Calculated properties

amorphous In-Zn-O with In:Zn = 1:5, Zn atom (neighbours O at 1.93, 1.94, 1.97 and 2.09 Å; nearest metal Zn at 2.97 Å; 2.36 Å from the defect) at interstitial H (charge +1; as a hydroxyl; nearest metals Zn at 2.4 Å, Zn at 2.6 Å, Zn at 2.6 Å, Zn at 2.8 Å and Zn at 2.9 Å) | LAK ΔSCF on r²SCAN geometries (remark: not checked against measurements; a learned potential made the glass; includes a lasting rearrangement of the glass; without the cell's charged background, about 0.2 eV higher per unit of positive charge) | core-electron binding energy shift ΔCEBE of Zn 2p from the Zn mean in the defect-free film 0.06 eV
a free-standing (210) film of 8 cation layers cut from antipolar orthorhombic (Pbca) ZrO2, indexed on a 10.1 × 5.3 × 5.1 Å cell, with 3 H2O taken up on each face per 74 Å² cell | r²SCAN+rVV10 (remark: not checked against measurements) | mean cation–OH bond distance for 3-fold coordinated OH at the surface 2.30 angstrom | mean QTAIM charge of surface OH with 3 nearest-neighbour cations -0.70 e
rutile tin(IV) oxide (#136), aluminum-nitrogen pair (Al<sub>Sn</sub>–N<sub>O</sub>), charge -1, spin 1/2, about C2v symmetry, nucleus: Al with 5 O at 1.92 to 1.97 Å and 1 N at 2.03 Å, part of the defect, 2.03 Å from the atom with the most spin | PBEsol on HSE06 geometries | ²⁷Al nuclear quadrupole coupling constant (NQCC) 3.99 MHz | site spin magnetisation (Voronoi-cell integration) -0.005 electrons
(010) 180° domain wall in orthorhombic Pca21 HfO<sub>2</sub>, wall locally of Pbca type (tetragonal component reversed, polar layers in register), lattice strain -1.5% along a and 0% along b, transverse to the polar axis | PBEsol (remark: not checked against measurements; a lower form on the path isn't counted) | barrier to translate the whole wall by one step with each O remaining in its original cation tetrahedron 499.1 mJ/m²
ordered Hf<sub>0.5</sub>Zr<sub>0.5</sub>O<sub>2</sub> (#7), tantalum-hydrogen pair (Ta<sub>Hf</sub>–H<sub>i</sub>), chemically ordered alloy, most stable configuration at every charge state | DD-r²SCAN (remark: the supercell may bias an open shell's anisotropy; not checked against measurements) | slope of defect formation energy vs. (001) biaxial tensile strain, charge state -1, Fermi level at VBM 56 meV/% | rate of change of formation energy with axial tensile strain, stress applied along [100] only, charge -1, electron chemical potential at the valence band maximum 52 meV/%
amorphous HfO2 on amorphous InGa3Zn2O8, In atom (bonded to 6 O at 2.04 to 2.38 Å; 1.5 Å from the defect's centre; 2.3 Å into the amorphous InGa3Zn2O8 from the interface) at a Ga vacancy with added 2 H (charge +2; spin moment 1 μB; 2.3 Å into the amorphous InGa3Zn2O8 from the interface) in a stack | r²SCAN ΔSCF on HSE06 geometries (remark: atoms' shifts narrowly missed their lab check; one small model of the interface; the mean of any spin-split line; includes a wider rearrangement of the stack; an unsure alignment; atoms move off their sites; the passivant doesn't stay bonded at the defect) | defect-induced shift in the In 3d binding energy of the same atom 0.16 eV
rhombohedral barium titanium oxide (#160), substitutional cobalt on the barium site | r2SCAN (remark: this charge state isn't settled) | nearest-neighbour distance d<sub>NN</sub> of Co (neighbour: O), charge +2 1.79 angstrom | off-center distance of the Co dopant, charge state +2 1.44 angstrom | nearest-neighbour distance d<sub>NN</sub> of Co (neighbour: O), charge 0 2.03 angstrom | off-center distance of the Co dopant, charge state 0 1.13 angstrom | nearest-neighbour distance d<sub>NN</sub> of Co (neighbour: O), charge -1 2.03 angstrom | off-center distance of the Co dopant, charge state -1 1.05 angstrom
pristine Si(001)(2×1), band of the Sn-B stretch of BH2 bonded to Si and Sn (one mode per cell) at the reacting site after the step BH3(g) → BH2* + H* (at the two atoms of one dimer (bare Si and bare Sn)), simulation cell of 2.4 nm² | r²SCAN+rVV10 (remark: the product may have lower forms) | harm. freq. 454 cm⁻¹
F at the position of one O atom in amorphous HfO<sub>2</sub> between Ru(0001) electrodes, in the a-HfO<sub>2</sub> dielectric, 4.0 Å from the terminating plane of the electrode at interface 1, first shell of 3 Hf, density per area 10.5×10¹³ cm⁻² | LAK (remark: one site in one model; the defect moves or rebonds away from this site; far spins add noise; not checked against measurements) | defect formation energy at the electrode Fermi level, referenced to F<sub>2</sub> and O<sub>2</sub> molecules -0.61 eV
amorphous Ga-Zn-O with Ga:Zn = 1:1, Ga atom (bonded to 4 O at 1.83 to 1.96 Å), pristine structure from quench run 5 | HSE06 on r²SCAN geometries (remark: such values missed their lab check; a learned potential made the glass) | ⁷¹Ga QCC (C_Q) -22.2 MHz
exchange reaction SiHF<sub>3</sub>(g) + SiH<sub>4</sub>(g) → SiH<sub>2</sub>F<sub>2</sub>(g) + SiH<sub>3</sub>F(g) | PBE0-D3(BJ)//ωB97X-D3(BJ) (remark: not checked against measurements) | 298 K activation enthalpy for the singlet channel measured from the separated-reactant asymptote 167.0 kJ/mol
Ni(tmeda)Cl<sub>2</sub>* + AlH<sub>3</sub>* -> Ni(tmeda)Cl* + AlH<sub>3</sub>Cl* on the Al-terminated (100) surface of NiAl, tmeda: tetramethylethylenediamine | harmonic transition-state theory on rev-vdW-DF2 (remark: this method missed its lab check on barriers) | log10 of the site-normalized forward rate constant in s⁻¹ at unit coverages, 200 °C 7.4 | log10 of the site-normalized forward rate constant in s⁻¹ at unit coverages, 300 °C 8.5 | log10 of the site-normalized forward rate constant in s⁻¹ at unit coverages, 400 °C 9.2 | lg(k<sub>rev</sub>/s⁻¹) at 300 °C, site-normalised, unit coverages 7.0
Ta/N co-doped BaTiO<sub>3</sub> perovskite (1 Ta replacing Ti and 1 N replacing O per 8 f.u.), most stable configuration found, fully relaxed, monoclinic Cm, pseudocubic a ≤ b ≤ c | PBEsol (remark: the same calculation in r2SCAN+rVV10 missed its lab check; the cell is polar, so this may be a frozen ferroelectric's response) | soft-mode frequency ω<sub>s</sub> in the a direction 158 cm⁻¹ | soft TO mode frequency for E ∥ b 158 cm⁻¹ | soft TO mode frequency for E ∥ c 160 cm⁻¹ | fraction of the a-axis ionic permittivity due to the soft mode 0.18 | soft-mode share of the b-axis lattice permittivity 0.18 | relative contribution of the soft mode to the lattice dielectric constant along c 0.19
O elimination from adsorbed CO<sub>2</sub> to adsorbed CO on Si-terminated ZrSi<sub>2</sub>(021) (lattice axes c < a < b) | RPBE//rev-vdW-DF2 | E<sub>TS</sub> − E<sub>IS</sub>, with the adsorbed reactant as initial state 0.37 eV | transition-state energy relative to the gas-phase reactant 0.47 eV
F-43m InSb containing 4.5×10²⁰ cm⁻³ of Te_Sb defects (3.12% of Sb sites), periodically repeated neutral impurity, at the pure host's r2SCAN+rVV10 lattice constants, SOC not included | HSE06 on r²SCAN geometries (remark: not checked against measurements; the sampled k-points may miss some valleys) | Fermi level position above the CBM (pristine host, same electron density, compensating jellium) 0.973 eV
β-trisilicon tetranitride (#176), substitutional technetium on the silicon site, charge +2, spin 1/2, about Cs symmetry, nucleus: Si with 4 N at 1.71 to 1.79 Å, 3.16 Å from the atom with the most spin | HSE06 (remark: the isotropic part lacks core polarization) | smallest-magnitude principal value of the ²⁹Si hyperfine tensor -6.74 MHz | ²⁹Si hyperfine parameter A<sub>2</sub> (principal values ordered by magnitude) -7.19 MHz | ²⁹Si HF tensor principal value A<sub>ii</sub> (largest in magnitude) -11.9 MHz
Ga<sub>2</sub>O<sub>3</sub> in the amorphous phase, O atom (bonded to 3 Ga; 3.89 Å from the defect) at interstitial H (charge +1; as a hydroxyl; nearest metals Ga at 2.4 Å, Ga at 2.5 Å, Ga at 2.8 Å, Ga at 3.0 Å and Ga at 3.1 Å) | r2SCAN (remark: such values missed their lab check; a learned potential made the glass; includes a lasting rearrangement of the glass) | ¹⁷O NMR quadrupolar coupling parameter C_Q 6.02 MHz | quadrupolar asymmetry parameter η<sub>Q</sub> 0.28
hexagonal elemental ruthenium (Ru) (#194), pair of off-center substitutional Cl atoms on Ru sites, 96 sites, pair separation 3.22 Å, site-to-site distance 3.79 Å, zero shared host neighbours, each Cl 3-fold coordinated by Ru | PBEsol on rescaled r²SCAN geometries (remark: the same calculation in r2SCAN missed its lab check on indium's pairs in Cu and Ag; may include binding to the vacancy beside Cl) | binding energy E<sub>b</sub> (positive values indicate an attractive interaction) 0.122 eV
3C-carborundum, substitutional platinum on the silicon site, 3C polytype, charge +1, spin 1/2, about C1 symmetry, nucleus: Si with 4 C at 1.86 to 1.88 Å, 3.12 Å from the atom with the most spin | r²SCAN on HSE06 geometries | site spin magnetisation (Voronoi-cell integration) 0.015 electrons
α-cristobalite SiO<sub>2</sub> (101) with silanol number α<sub>OH</sub> = 4.9 nm⁻² (single silanols), C atom (in a molecule with no bond to the surface; bonded to 3 H and C; one of 3 alike) of intact adsorbed tBuNHNH2, surface concentration Γ = 0.61 nm⁻² | r²SCAN ΔSCF on r²SCAN+rVV10 geometries (remark: its lab check passed, but had no case like this) | C 1s core ionization energy (relative to the vacuum level of the surface with no adsorbate, calibrated using one experimental peak) 290.78 eV
gaseous EtCHO, name: propanal | binary-encounter-Bethe (BEB) theory on G0W0 levels//ωB97X-D3(BJ) (remark: not checked against measurements) | electron impact energy at maximum σ<sub>ion</sub> 81 eV
CHCCHCC* → CCCHCC* + H* on Al/Ru-terminated RuAl(110) | r²SCAN+rVV10//rev-vdW-DF2 (remark: not checked against measurements; the slab's lower magnetic state isn't used) | reaction energy for separately adsorbed reactants and products 0.17 eV
a Ge dangling bond (backed by three Si) near the interface of SiO2 on relaxed Si0.75Ge0.25(001), 0.5 Å into the Si0.75Ge0.25 from interface 2, total charge 0, reaction: Ge• + HF → Ge-F + H | r2SCAN (remark: one path at one site in one model; not checked against measurements) | relative energy of the initial state (zero: separated neutral dangling bond and HF gas molecule) -0.27 eV | E<sub>TS</sub> relative to neutral DB + HF(g) 1.66 eV | energy of the reaction-path end point relative to the neutral dangling bond and HF at infinite separation 1.29 eV | total-energy change from separated reactants to separated products 1.34 eV
amorphous In-Ga-Zn oxide (In:Ga:Zn = 3:1:2), Zn atom (bonded to 4 O; 2.99 Å from the defect) at an O vacancy holding one H (charge +1; as H on metal; the missing O was bonded to 3 In and 1 Ga; nearest metals Ga at 1.9 Å, In at 2.2 Å, In at 2.3 Å, In at 2.7 Å and Zn at 3.0 Å) | r2SCAN (remark: such values missed their lab check; a learned potential made the glass) | ⁶⁷Zn C_Q 30.2 MHz | quadrupolar asymmetry parameter η<sub>Q</sub> 0.51
Ti diffusion along the Σ5 (310)[001] symmetric tilt grain boundary in fcc Al | RPBE (remark: the same calculation in r2SCAN missed its lab check) | Q ∥ [001] (incl. any defect formation) 1.30 eV | Q ∥ [1-30] (incl. any defect formation) 1.65 eV
substitutional N on an O site near the amorphous Al<sub>2</sub>O<sub>3</sub>/amorphous InGaZnO<sub>4</sub> interface, z = 2.5 Å into amorphous InGaZnO<sub>4</sub>, with z = 0 at interface 1 | TASK (remark: one site in one model; a metastable level in HSE06; includes a wider rearrangement of the stack; the same calculation in HSE06 missed its lab check) | (+5/+4) charge transition level above the VBM of amorphous InGaZnO<sub>4</sub> 1.37 eV
Si<sub>40</sub>O<sub>40</sub>N<sub>18</sub>C<sub>10</sub>H<sub>14</sub> model of amorphous SiOCN with 11 at.% hydrogen, reaction Si-C + HCl → Si-Cl + H-C of one molecule with one Si-C bond, for a 1.88 Å Si–C bond picked as representative, Si environment 2 O + 1 N + 1 C, leaving C attached to 4 Si at 105°, 111° and 122° to the bond | PBE0-D3(BJ) on r²SCAN+rVV10 geometries (remark: barely checked against measurements; the glass is a bond-switching model; probably about 0.2 eV too low, to judge by coupled cluster on molecules; the highest of 2 saddles; a higher saddle may lie on the way) | barrier height ΔE‡ relative to the infinitely separated molecule and glass 1.70 eV | activation energy relative to the molecule's lowest-energy state next to the bond 2.17 eV
short-circuited Ir/o-Hf<sub>0.5</sub>Zr<sub>0.5</sub>O<sub>2</sub>/Ir heterostructure (polar Pca2_1 phase, all layers (111)-oriented), 6 cation planes thick, ordered alloy, fcc Ir strained to fit the film, abrupt single-domain model, polarization counted from cubic fluorite, with 1 O removed for each outermost cation at its top interface, polarized toward the top interface | LDA on r²SCAN+rVV10 geometries (remark: the same calculation in HSE06 missed its lab check) | electron barrier Φ<sub>e</sub> at the interface with negative bound polarization charge 1.65 eV | n-type Schottky barrier with polarisation pointing towards the interface 1.09 eV | Schottky barrier for holes Φ<sub>Bp</sub> (P away from the contact) 2.28 eV | hole injection barrier at the electrode to which the polarization points 2.83 eV
K at an Mo site in a-MoN, averaged over the different sites | RPBE on r²SCAN geometries (remark: not checked against measurements; a learned potential made the glass; other atoms move most in some hops; some hops don't start from their lowest state; only 1 site gave a value; sites were chosen for an easy hop of the host's atom) | vacancy-mediated migration barrier into an adjacent Mo vacancy 0.43 eV
gaseous CHCl=CHCl, name: (Z)-1,2-dichloroethylene | binary-encounter-Bethe (BEB) theory on G0W0 levels//ωB97X-D3(BJ) (remark: not checked against measurements) | 70 eV total electron ionisation (EI) cross-section 11.4 Å² | 100 eV total electron ionisation (EI) cross-section 11.0 Å² | 200 eV total electron ionisation (EI) cross-section 8.52 Å² | 500 eV total electron ionisation (EI) cross-section 4.91 Å² | 1000 eV total electron ionisation (EI) cross-section 2.95 Å²
MgCp2 adsorbed on bare wurtzite ZnO(10-10), molecular adsorption, coverage 0.75 nm⁻² | r²SCAN+rVV10 (remark: not checked against measurements; partly dissociated, with a bond stretched by over 18%) | adsorption energy E<sub>ads</sub> (negative = exothermic) -3.25 eV
initially bare amorphous InGaZnO4, after replacing 7.7 O per nm² by S, 1.16 nm² cell | r²SCAN+rVV10 (remark: a rebuilt layer, which a real surface needn't reach; from a provisional projection; one patch of a glass that a learned potential made; the slab may be too thin) | average Ga-O back-bond ICOHP before surface modification (bonds that stay intact, surface Ga that receives 1 added S) -5.81 eV | average Ga-O back-bond ICOHP after surface modification (unbroken bonds, surface Ga with 1 added S) -5.59 eV